Sr3BaS4 (Cmmm) / SCAN+rVV10 / mean atomic volume 28.6 Å^3/atom
Lu2 O6 Ti1 Zn1 (No. 148), constrained to the La$_{2}$ZnTiO$_{6}$ lattice / r2SCAN+D3(BJ)-ATM / lowest optical-branch frequency at the BZ center (negative for an imaginary mode) 108.5 cm⁻¹ / average electronic part of the relative permittivity 4.779 / long-wavelength refractive index n$_{∞}$ averaged over polarisation directions 2.186 / birefringence Δn (n$_{e}$ − n$_{o}$) 0.012
Al2 Mg2 S3 Te2 (No. 164) / DFT-LDA / lowest optical-branch frequency at the BZ center (negative for an imaginary mode) 33.06 cm⁻¹
K1 Rb1 Se4 Sr1 Zn2 (No. 8) / r2SCAN meta-GGA / mean Sr-site bond distance (CN = 10) 3.292 angstrom
Al1 B1 Ta1 Ti2 (No. 123) / r2SCAN+SOC / DOS within ~0.2 eV of E$_{F}$ 0.544 states/eV per atom
L12 NbRh$_{3}$, biaxial ε$_{∥}$ = -3%, (110) plane / PET-OMat-S (machine-learned potential) / strain energy E$_{s}$ 44.22 meV atom⁻¹ / average of the two in-plane principal stresses (tension taken as positive) -16.59 GPa
Ag1 Ba1 Mg2 Zn1 (No. 107) / HSE06 hybrid DFT / mean atomic volume 27.0 Å^3/atom
N1 V2 Zr1 (No. 129) / r2SCAN meta-GGA / ΔE$_{f}$ -0.97 eV atom⁻¹
Ag1 Cs5 O2 Te1 (No. 123) / GAM / elastic constant C$_{44}$ 4.82 GPa / ν$_{VRH}$ 0.329 / longitudinal acoustic velocity (polycrystalline average) 2.408 km/s / aggregate shear-wave velocity V$_{S}$ 1.217 km/s / Debye temperature derived from elastic moduli 116.0 K
La2 Ni1 (No. 140) / PET-OMat-S (machine-learned potential) / G$_{VRH}$ 10.74 GPa / polycrystalline Young's modulus (Hill) 29.71 GPa / elastic constant C$_{11}$ 70.04 GPa / elastic constant C$_{12}$ 50.35 GPa / elastic constant C$_{13}$ 29.08 GPa / elastic constant C$_{33}$ 46.33 GPa
Al1 Ca2 Tl3 (No. 8) / HSE12 / mean atomic volume 27.3 Å^3/atom
Al1 Ru7 (No. 187) / HSE06 hybrid DFT / calculated VBM–CBM gap 0.00 eV